First-principles data

r2SCAN+rVV10 predicts that a surface O atom (bonded to 2 Al, and to Si of the adsorbate; accepting an H bond from O; 0.1 Å above the adsorbate-free surface's top heavy atom) beside the adsorbed product of the step O-H* + SiH2(NEt2)2 → O-SiH2(NEt2)* + HNEt2 on hydroxylated α-Al₂O₃(0001) (15.3 bridging OH/nm²) (coverage = 0.73/nm2) (remark: the product may have lower forms) has a length of the shortest oxygen–aluminum bond of 1.84 angstrom, a distance from O to its farthest bonded Al neighbor of 2.01 angstrom, a d(O–Si_ads) of 1.63 angstrom and a hydrogen-bond distance to the H of the donor O–H group of 2.22 angstrom.